First-principles data

HSE06 gives interstitial hydrogen in amorphous indium zinc oxide (In:Zn = 5:1) (N = 174 atoms, sample 5) (remark: a learned potential made the glass; not checked against measurements; the RPA puts such levels lower in energy) an E_c − E(+1/-1) between the ground-state sites of the two charge states (q = -1: hydride only) of -1.28 eV and an energy separation E_C − E_T for the +1/-1 transition between the lowest-energy sites of the two charge states of -0.77 eV.

ωB97M-V//r²SCAN+rVV10 gives acetic acid adsorbed on bare bixbyite In2O3(111) (coverage 0.56 per nm², reacted: split into C2H3O2 (on In) and H (on O), 1 O-H bond opened) (remark: other products may be lower) an E_ads for reactive adsorption from the gas phase (negative if exothermic) of -2.82 eV.